DFT results

compound  space group  case  functional  result
AgBC4N4 (silver tetracyanoborate)  P-43m  substitutional Cl impurity at the C site (ClC), 3.57% Cl doping  HSE06  cell parameter a 5.786 Å; ⟨d_NN⟩ at the dopant site 1.625 Å; atomic volume change ΔΩ/Ω_0 -0.068 %
SO3 (sulfur trioxide)  P21/c  substitutional Se impurity at the S site (SeS), 1-in-8 replacement  r2SCAN+D3(BJ)  cell parameter a 6.132 Å; lattice parameter b 4.080 Å; cell parameter along the c axis 8.980 Å; mean dopant-site bond length (CN = 2) 1.578 Å; atomic volume change ΔΩ/Ω_0 1.678 %
zirconium vanadium boride (ZrV2B2)  I4/mmm  -  PBEsol  cell parameter a 3.388 Å; cell parameter along the c axis 9.907 Å; calculated density 6.269 g cm⁻³; average nearest-neighbour interatomic distance 2.149 Å; closest atom–atom distance 1.772 Å
Sc-Ti-Rh compound ScTiRh  P4/nmm  substitutional Ir impurity at the Rh site (IrRh), 1-in-8 replacement  r2SCAN  cell parameter a 3.066 Å; cell parameter along the c axis 11.31 Å; mean dopant-site bond length (CN = 13) 2.872 Å; atomic volume change ΔΩ/Ω_0 0.082 %